First-principles data

| Formula | System | Method | Remark | Isotropic hyperfine interaction with the indium-115 nucleus [MHz] | Smallest-magnitude principal value of the ¹¹⁵In hyperfine tensor [MHz] | ¹¹⁵In hyperfine interaction along the principal axis of second-strongest coupling [MHz] | Largest-magnitude principal value of the ¹¹⁵In hyperfine tensor [MHz] |
|---|---|---|---|---|---|---|---|
| amorphous 1:2:1 indium-gallium-zinc oxide | In atom (neighbours O at 2.16, 2.20, 2.21, 2.24, 2.32 and 2.34 Å; nearest metal Ga at 3.06 Å; 2.68 Å from the defect) at an O vacancy holding one H (charge 0; as H on metal; the missing O was bonded to 1 In and 2 Ga; nearest metals In at 1.7 Å, Ga at 1.8 Å, In at 2.7 Å, Ga at 2.8 Å and Ga at 3.3 Å) | LAK on r2SCAN geometries | not checked against measurements; a learned potential made the glass; it may ionize in a larger cell; the isotropic part lacks core polarization; this form is never the stable one in HSE06 | 125 | 124 | 125 | 126 |
| low-density a-InGaZnO₄ (ρ = 5.24 g/cm³) | In atom (neighbours O at 2.02, 2.08, 2.12 and 2.15 Å; nearest metal Zn at 3.28 Å; 6.05 Å from the defect) at an O vacancy (charge +1; the missing O was bonded to 1 In, 1 Ga and 1 Zn; nearest metals In at 1.8 Å, Zn at 2.1 Å, Ga at 2.8 Å, In at 3.0 Å and Ga at 3.3 Å) | r2SCAN | not checked against measurements; a learned potential made the glass; this method's Ga and In couplings were 30 to 70% too small in two measured radicals; the isotropic part lacks core polarization; this form is never the stable one in HSE06 | 43.0 | 42.7 | 42.8 | 43.4 |
| amorphous 4:1:1 indium-gallium-zinc oxide | In atom (neighbours O at 2.05, 2.11, 2.15, 2.23, 2.30 and 2.62 Å; nearest metal Ga at 3.18 Å; 4.9 Å from the defect) at an O vacancy (charge +1; the missing O was bonded to 3 In and 1 Zn; nearest metals In at 2.2 Å, In at 2.3 Å, Zn at 2.6 Å, In at 2.6 Å and Ga at 3.3 Å) | r2SCAN | not checked against measurements; a learned potential made the glass; it may ionize in a larger cell; this method's Ga and In couplings were 30 to 70% too small in two measured radicals; the isotropic part lacks core polarization; this form is never the stable one in HSE06 | 118 | 117 | 117 | 121 |
| amorphous 1:1:2 indium-gallium-zinc oxide | In atom (neighbours O at 2.05, 2.05, 2.13, 2.30 and 2.61 Å; nearest metal Zn at 3.15 Å; 6.39 Å from the defect) at an O vacancy holding one H (charge 0; as H on metal; the missing O was bonded to 1 Ga and 2 Zn; nearest metals Ga at 1.8 Å, Zn at 2.1 Å, Zn at 2.7 Å, Zn at 2.8 Å and Zn at 3.7 Å) | LAK on r2SCAN geometries | not checked against measurements; a learned potential made the glass; it may ionize in a larger cell; the isotropic part lacks core polarization; this form is never the stable one in HSE06 | 66.0 | 65.0 | 65.0 | 68.0 |